Simulation summary

interstitial C at the Σ7 (321)[-111] symmetric tilt grain boundary in CsCl-type RuAl (most favorable interstitial site, 1 solute per 1.00 nm² of boundary) was studied in r2SCAN (remark: not checked against measurements), where its segregation energy from an interstitial site in bulk RuAl (negative if bound) equals -1.19 eV.